* elpasolite Cs2LiLaBr6 (Fm-3m): r2SCAN heat of formation -2.1 eV per atom